r2SCAN + transition-state theory run on interstitial H in a non-crystalline In-Ga-Sn mixed oxide (In:Ga:Sn = 4:1:1 by moles of metal), 155-atom supercell, sample 2 (remark: a learned potential made the glass; not checked against measurements) finished: H/D isotope effect on diffusivity (DH/DD) at 100 °C = 3.6, H/D isotope effect on diffusivity (DH/DD) at 200 °C = 2.8, H/D isotope effect on diffusivity (DH/DD) at 300 °C = 2.4, H/D isotope effect on diffusivity (DH/DD) at 400 °C = 2.1